Computed values

* monoclinic HfO2, Ag_{Hf} defect, charge 0, spin 1/2, about C1 symmetry, nucleus: O with 2 Hf at 2.07 to 2.10 Å and 1 O at 2.36 Å, with the most spin: HSE06 isotropic hyperfine interaction with the oxygen-17 nucleus -45.3 MHz, anisotropic ¹⁷O hyperfine coupling constant b (A∥ = a + 2b) -118 MHz, oxygen-17 quadrupole coupling constant (QCC) -13.2 MHz, asymmetry parameter η 0.29, net spin within the atom's Voronoi cell 0.779 electrons, s-orbital spin population in the atom's PAW sphere 0.011 electrons
* α-Al2O3 in R-3c, Hf on Al's site next to Y on Al's site, charge 0, spin 1/2, about C3 symmetry, nucleus: O with 4 Al at 1.86 to 1.99 Å, 3.42 Å from the atom with the most spin, mean of 3 alike: DD-PBE0 on HSE06 geometries isotropic hyperfine interaction with the oxygen-17 nucleus -2.37 MHz, anisotropic ¹⁷O hyperfine coupling constant b (A∥ = a + 2b) -0.47 MHz, oxygen-17 quadrupole coupling constant (QCC) 2.24 MHz, net spin within the atom's Voronoi cell 0.007 electrons
* ordered Hf0.5Zr0.5O2 in Pc, No. 7, La_{Zr}-H_{i} pair, polar orthorhombic phase, Hf and Zr in alternate (001) planes, charge -1, spin 1/2, about C1 symmetry, nucleus: O with 2 Hf at 2.13 to 2.19 Å and 2 Zr at 2.14 to 2.18 Å, 2.18 Å from the atom with the most spin: r2SCAN on HSE06 geometries (remark: this charge is never the stable one; in a test radical the isotropic part was over 25% off the all-electron value) isotropic hyperfine interaction with the oxygen-17 nucleus -6.80 MHz, anisotropic ¹⁷O hyperfine coupling constant b (A∥ = a + 2b) -6.22 MHz
* monoclinic ZrO2, Si_{Zr}-Ta_{Zr} pair, charge 0, spin 1/2, about C1 symmetry, nucleus: O with 1 Si at 1.69 Å and 2 Zr at 2.13 to 2.18 Å, 1.69 Å from the atom with the most spin: r2SCAN on HSE06 geometries (remark: this charge is never the stable one; in a test radical the isotropic part was over 25% off the all-electron value) isotropic hyperfine interaction with the oxygen-17 nucleus -37.1 MHz, anisotropic ¹⁷O hyperfine coupling constant b (A∥ = a + 2b) -8.33 MHz